ligand substitution in aqueous medium ([WO2(OH)2(H2O)2] + C6H5NO2 ⇄ [WO2(C6H4NO2)(OH)(H2O)] + 2 H2O), ligand, in any protonation state: picolinate by ωB97M-V/C-PCM//B3LYP-D4 with no outer waters (remark: not checked against measurements, and ωB97M-V/SMD's mean absolute error on binding constants is 8.1 log units) => logarithmic equilibrium constant log K at 25 °C 9.0
reaction [Ta(H3SiO4)(OH)4(H2O)] + H4SiO4 ⇌ [Ta(H3SiO4)2(OH)3(H2O)] + H2O in aqueous solution, ligand, in any protonation state: silicate by r²SCAN-D4/SMD//B3LYP-D4 with no outer waters (remark: not checked against measurements, and ωB97M-V/SMD's mean absolute error on binding constants is 8.1 log units) => logarithmic equilibrium constant log K at 25 °C 2.2
the aqueous equilibrium [VO2(OH)2]⁻ + C2H5NO2 ⇌ [VO2(C2H4NO2)(OH)]⁻ + H2O, ligand, in any protonation state: glycinate by ωB97M-V/SMD//B3LYP-D4 with no outer waters (remark: not checked against measurements, and ωB97M-V/SMD's mean absolute error on binding constants is 8.1 log units) => logarithmic equilibrium constant log K at 25 °C 0.7, Δ_rG° at 25 °C -3.8 kJ mol⁻¹
the aqueous equilibrium [TaO(OH)3(H2O)2] + NO3⁻ + H⁺ ⇌ [Ta(NO3)(OH)4(H2O)] + H2O, ligand, in any protonation state: nitrate by ωB97M-V/SMD//B3LYP-D4 with no outer waters and a literature proton hydration energy (remark: not checked against measurements, and ωB97M-V/SMD's mean absolute error on binding constants is 8.1 log units) => logarithmic equilibrium constant log K at 25 °C 2.0, Δ_rG° at 25 °C -11.5 kJ mol⁻¹
formation of [MoO(O2)2(OH)]⁻ and H2O from [MoO2(O2)(OH)]⁻ and H2O2 in aqueous media, ligand, in any protonation state: peroxide by ωB97M-V/C-PCM//B3LYP-D4 with no outer waters (remark: not checked against measurements, and ωB97M-V/SMD's mean absolute error on binding constants is 8.1 log units) => logarithmic equilibrium constant log K at 25 °C 5.2
the aqueous equilibrium [Si(OH)4] + C6H6O3 ⇌ [Si(C6H5O3)(OH)3] + H2O, ligand, in any protonation state: maltolate by LC-ωPBE-D3(BJ)/SMD//B3LYP-D4 with no outer waters (remark: not checked against measurements, and ωB97M-V/SMD's mean absolute error on binding constants is 8.1 log units) => logarithmic equilibrium constant log K at 25 °C -1.9
aqueous 1:1 reaction between [TiO(OH)4]²⁻ and neutral C3H4O4 yielding [TiO(C3H2O4)(OH)2]²⁻ with loss of 2 H2O, ligand, in any protonation state: malonate by ωB97M-V/SMD//B3LYP-D4 with 12 explicit outer waters (remark: not checked against measurements, and ωB97M-V/SMD's mean absolute error on binding constants is 1.8 log units) => logarithmic equilibrium constant log K at 25 °C 14.8, Δ_rG° at 25 °C -84.3 kJ mol⁻¹
aqueous equilibrium [NbO(OH)4(H2O)]⁻ + H3PO4 ⇌ [NbO(HPO4)(OH)2(H2O)]⁻ + 2 H2O, ligand, in any protonation state: phosphate by LC-ωPBE-D3(BJ)/SMD//B3LYP-D4 with no outer waters (remark: not checked against measurements, and ωB97M-V/SMD's mean absolute error on binding constants is 8.1 log units) => logarithmic equilibrium constant log K at 25 °C 15.1